Calculated properties

Q: What does PET-OMat-S (machine-learned potential) give for a neutral Sr vacancy in Sr2Pt6BP (space group R-3m) (30-atom cell, from the pure elements)?
A: The defect formation energy is 3.60 eV.

Q: What does PBEsol give for a neutral Sb-on-P antisite in Al4PSb3 (space group R3m) (32-atom cell, from the pure elements)?
A: The defect formation energy is 0.46 eV.

Task: estimate the HSE06 result for a neutral Zn-on-In antisite in Hf4ZnInN2 (space group P-6m2) (32-atom cell, from the pure elements) (remark: doubtful: it includes the strain energy of another functional's geometry).
Answer: defect formation energy 0.25 eV

Q: What does WC give for a neutral O interstitial in Si7CGe6 (space group R3) (28-atom cell, from the pure elements) (remark: doubtful: it includes the strain energy of another functional's geometry)?
A: The defect formation energy is -2.00 eV.